Simulation summary

* Cu2LaLuO2Se2 (P4mm), arsenic replacing selenium (site 2 of 2), 1 out of 8: r2SCAN calculated largest energy gap near the Fermi level 1.272 eV, calculated HOMO-LUMO energy gap ΔEHL 0.000 eV
* ordered Li2Te0.25S0.75 (Pm-3m), arsenic replacing tellurium, 1 out of 4: HSE06+D3(BJ) calculated largest energy gap near the Fermi level 2.766 eV, calculated HOMO-LUMO energy gap ΔEHL 0.000 eV, total magnetization of the cell 1 Bohr magnetons, largest local spin magnetic moment μ_spin 0.313 Bohr magnetons
* BiBr6Li2Na (R3), neutral vacant bromine site (site 2 of 2), 40-atom supercell: B1WC (remark: doubtful) calculated largest energy gap near the Fermi level 1.865 eV
* BiCa4NSe (Cmcm), neutral antisite bismuth on the selenium sublattice, 28-atom supercell: PBEsol calculated largest energy gap near the Fermi level 0.590 eV, calculated HOMO-LUMO energy gap ΔEHL 0.000 eV
* Al5As2InSb4 (P3m1), silicon replacing antimony (site 3 of 4), 1 out of 12: r2SCAN-L calculated largest energy gap near the Fermi level 0.420 eV, calculated HOMO-LUMO energy gap ΔEHL 0.000 eV
* At2Pb (C2/m), iodine replacing astatine, 1 out of 24: TASK calculated largest energy gap near the Fermi level 2.874 eV, calculated HOMO-LUMO energy gap ΔEHL 2.874 eV
* ordered ZnSe0.25Te0.75 (P-43m), aluminum replacing zinc, 1 out of 16: r2SCAN+D3(BJ) calculated largest energy gap near the Fermi level 1.574 eV, calculated HOMO-LUMO energy gap ΔEHL 0.000 eV
* In2GaAl3Sb6 (Pm): HSE06 calculated largest energy gap near the Fermi level 1.087 eV, calculated HOMO-LUMO energy gap ΔEHL 1.087 eV